First-principles data

## CdBe4Te5 [I-4m2]
r²SCAN results
remark: doubtful
lattice thermal conductivity (κ_xx + κ_yy + κ_zz)/3 at 300 K: 11.17 W m⁻¹ K⁻¹
lattice contribution to the thermal conductivity normal to the c axis at 300 K: 14.22 W m⁻¹ K⁻¹
isotopically pure lattice thermal conductivity κ_pure at 300 K, averaged over x, y and z: 12.17 W m⁻¹ K⁻¹

## Na2AuCoO4 [Cm]
r2SCAN+rVV10 results
net spin moment: 0.00 μB per atom